{"compound": "AlB4N5", "space_group": "I-4", "system": "under an applied pressure of 4 GPa", "method": "BEEF-vdW", "cell volume per atom [A^3/atom]": 6.7}
{"compound": "BaNi2Ga2", "space_group": "I4/mmm", "method": "vdW-DF2", "E_f [eV/atom]": -0.34}
{"compound": "MnAg2AuS4", "space_group": "I-42m", "system": "+0.5% biaxial strain parallel to (001)", "method": "PBEsol", "lowest optical phonon frequency at Γ (imaginary shown as negative) [cm-1]": -43.78}
{"compound": "Li3AgCl4", "space_group": "I-42m", "method": "MACE-MPA-0 (machine-learned potential)", "cell volume per atom [A^3/atom]": 23.0}